| compound | system | theory | remark | result |
|---|---|---|---|---|
| the (10-14) twin boundary in WC-type WC | - | LAK + Landauer transport | the same calculation in r2SCAN missed its lab check on pure metals' clean boundaries; sensitive to the cell, as the crystal has few channels | area-normalized resistance 11.2 fΩ m²; average electron reflection coefficient 68.9 %; area-normalized Landauer conductance 0.06149 ×10¹⁵ S/m² |
| an isolated pair of neutral Ne and Sb atoms | lowest electronic state found, head-on collision, by centre-of-mass energy | scalar-relativistic PBE0 | not checked against measurements | apsis of the collision at 1000 eV 0.4999 Å; apsis of the collision at 3000 eV 0.3308 Å |
| gaseous Zr(vinyl)4 | name: tetravinylzirconium | ωB97M-V without VV10//ωB97X-D3(BJ) | not checked against measurements | mean electronic polarisability at zero frequency 21.1 Å^3 |
| 4-layer stack of H-MoTe2 in AbA BcB AbA BcB stacking | planes listed from the bottom, A/B/C for anions, vertical displacement field given as D/ε0, positive values point upward, coordinates frozen, lower vacuum potential subtracted from upper, not counting the external field's own drop | LDA | not checked against measurements | electrostatic potential jump at a displacement field of -2 V/nm -5139.5 mV; electrostatic potential jump at a displacement field of -1 V/nm -2603.0 mV; electrostatic potential jump at a displacement field of -0.4 V/nm -1083.7 mV; electrostatic potential jump at a displacement field of 0 V/nm -70.3 mV; electrostatic potential jump at a displacement field of 0.4 V/nm 943.1 mV; electrostatic potential jump at a displacement field of 1 V/nm 2462.4 mV |
| GaF3(01-12) at its fivefold site | ligand transfer F* + AlCl(CH3)2 → Cl* + AlF(CH3)2, which hands Cl to a top Ga atom (originally bonded to 5 F), 2.01 nm² slab cell | r2SCAN+rVV10 | the ligand ends on another atom | zero-point vibrational energy correction to the overall reaction energy, separated reactants to separated products 0.00 eV |
| N dopant in an interstitial position at the Σ5 [001](210) symmetric tilt grain boundary in NiAl of CsCl type | lowest-energy interstitial site, one solute atom per 0.73 nm² | r²SCAN | not checked against measurements | ΔE_seg (bulk interstitial reference in NiAl, negative = segregation favored) -1.76 eV |
| surface reaction CH3CHCH2_ads → CH3CCH2_ads + H_ads on RhAl(110), Al/Rh termination | - | optB88-vdW//rev-vdW-DF2 | not checked against measurements | ΔE_rxn (species adsorbed separately) 0.51 eV |
| amorphous InGaZnO4 with 6.9 OH per 100 Å² of surface | reaction O-[C3H9Si]* + MoO2Cl2 → O-MoO2Cl* + [C3H9Si]Cl at a full inhibitor layer of (dimethylamino)trimethylsilane (bound by SiMe3(NMe2) + H* → SiC3H9* + C2H7N; 3.4 per nm²), less one molecule per cell,, in-plane cell area 1.16 nm² | HSE06-D3(BJ)//r2SCAN+rVV10 | not checked against measurements; one patch of a glass that a learned potential made; other bonds change too; the slab has a lower form | reaction energy with the products still adsorbed, referenced to the separated reactants -1.02 eV; ΔE_rxn (separated reactants → separated products) -0.50 eV |
| CNH2(ads) → CNH(ads) + H(ads) on the Ru(0001) surface | - | rev-vdW-DF2 | not checked against measurements | ΔE_rxn (species adsorbed separately) 0.20 eV |
| low quartz (SiO2) | complex of a substitutional P impurity at the Si site and a substitutional N impurity at the O site, charge 0, atom: N with 1 P at 1.52 Å and 1 Si at 1.65 Å, part of the defect | PBEsol ΔSCF on r2SCAN geometries | such values missed their lab check | N 1s binding energy minus that of nitrogen substituting for oxygen in charge state -1 2.43 eV |
| gas-phase ion-pair dissociation e⁻ + GaCl2(NH2) → GaCl(NH2)⁺ + Cl⁻ + e⁻ | - | PBE0-D3(BJ)//ωB97X-D3(BJ) | not checked against measurements | thermochemical threshold at 0 K 8.23 eV |
| m-HfO2 | complex of a H interstitial defect and a F interstitial defect, defect charge 0, C1 point symmetry | PBEsol at r2SCAN's lattice | - | hydrogen–oxygen bond distance in the defect center 0.990 Å; H···O distance from the defect H atom to the nearest acceptor it points toward 1.794 Å; d_min(F–Hf) at the defect 2.099 Å |
| gaseous Fe(nacnac)2 | nacnac: N,N'-dimethyl-2,4-pentanediiminato | ωB97M-V//PBE0-D3(BJ) | a ground state's spin is unsure | E(triplet) − E(quintet) 28.4 kJ/mol; energy of the broken-symmetry singlet relative to the quintet 72.7 kJ/mol |
| fluorine-terminated silicon (110) with one Si-F bond per top-layer atom | etch step (*Si)(*SiF)2SiF + HF(g) → (*Si)(*SiF)SiF2 + *SiHF (HF breaking the Si-Si chain bond), A_cell = 1.25 nm² | HSE06-D3(BJ)//r2SCAN+rVV10 | not checked against measurements | initial-state adsorption energy Ead (negative for binding) -0.18 eV; energy change on forming the product from the separated reactants -0.13 eV |
| the first transition state in the aqueous cleavage of the Si-H bond of Si(SiH3)(PH2)(OH)-H (a cluster model of silicon with phosphorus) by F⁻ | 3 further explicit waters, etchant at 1 mol/L, associative path; at this point: Si-F forms | ωB97M-V/SMD//B3LYP-D4 | - | Si–H(leaving group) Wiberg bond index 0.87; charge of the central Si in Knizia's intrinsic atomic orbital scheme 0.92 e; leaving H atom charge (IAO) -0.19 e; Wiberg bond order of the Si–F bond being formed 0.17 |
| Ir(C2H5)F5(ads) → Ir(C2H4)F5(ads) + H(ads) on the Ir(111) surface | - | r2SCAN+rVV10//rev-vdW-DF2 | this method puts whole depositions too far uphill | ΔE_rxn (species adsorbed separately) -0.40 eV |
| wurtzite GaN | substitutional As impurity at the N site, charge +1, spin 1/2, about C1 symmetry, nucleus: Ga with 3 N at 1.90 to 1.91 Å and 1 As at 2.36 Å, 2.36 Å from the atom with the most spin | DD-PBE0 on HSE06 geometries | the isotropic part lacks core polarization | gallium-69 contact hyperfine constant -97.0 MHz; ⁶⁹Ga anisotropic hyperfine parameter b (A∥ = a + 2b) 33.3 MHz |
| polar orthorhombic HfO2 (space group 29) with cation-site Sc at 6.25% and compensating O vacancies on 1.56% of the O sublattice | single-domain (001) epitaxial film at +3% in-plane biaxial strain, single Hf30Sc2O63 SQS, 1 ∥ long axis, 3 ∥ polarization defined relative to the fluorite phase | r2SCAN+rVV10 | not checked against measurements | effective thin-film piezoelectric coefficient d33,f (substrate-clamped, along the surface normal) -6.84 pm/V |
| hafnium atom replacing tungsten in a free-standing 2H-WSe2 monolayer | - | r2SCAN+rVV10 | not checked against measurements | E_form (neutral, hcp Hf and bcc W references) -1.02 eV |
| gaseous GaHF | name: fluorohydridogallium | r2SCAN-D4//ωB97X-D3(BJ) | not checked against measurements | ionisation energy (vertical) 9.19 eV; IE_ad 8.08 eV; VEA 1.23 eV; adiabatic electron affinity 1.60 eV; vertical electron detachment energy of the anion 1.85 eV |
| Cu substituting for Ni at the (110) twin boundary in MnP-type NiSi | 2.94 solute atoms per nm² | r2SCAN + Landauer transport | this method missed its lab check on pure metals' clean boundaries; may not be converged | additional specific resistance due to the solute -0.12 fΩ m²; area-normalized resistance 1.05 fΩ m²; average electron reflection coefficient 38.9 %; area-normalized Landauer conductance 0.3698 ×10¹⁵ S/m² |
| clean Cu2O(111) | ordered monolayer of the thiol C10H5F17S (R-SH → RS* + H*, R = 1H,1H,2H,2H-perfluorodecyl, H* on a surface anion) | optB88-vdW on rev-vdW-DF2 geometries | not checked against measurements; a non-stoichiometric surface may be more stable; a small difference, which magnifies errors; at one density or more, includes a rearrangement of the surface | grafting energy per additional molecule between grafting densities of 1.61 and 2.15 nm⁻² (negative = favourable) -3.2 eV; grafting energy per additional molecule between grafting densities of 2.15 and 3.23 nm⁻² (negative = favourable) -2.7 eV |
| H3O⁺-mediated hydrolysis of the Si–O bond of Si(CH3)3-OSi(CH3)3 in water | adduct-free direct pathway, 1 M etchant, 3 added explicit waters | ωB97M-V/SMD//B3LYP-D4 | this method missed its lab check; probably too high, as the hydronium must stay beside the bond | Gibbs free energy of association of the separated reactants into the reactant complex at 25 °C 29.7 kJ/mol; product-complex free energy at 25 °C, referenced to the free reactants 46.5 kJ/mol |
| zinc- and tantalum-codoped wurtzite GaN, with 33.3% and 16.7% of cation sites occupied, respectively | zero pressure, one Ga24Zn16Ta8N48 SQS | LDA | the same calculation in r2SCAN+rVV10 missed its lab check | ε∞ (E ⊥ c) 6.87; extraordinary component of the high-frequency dielectric tensor, E ∥ c 7.32 |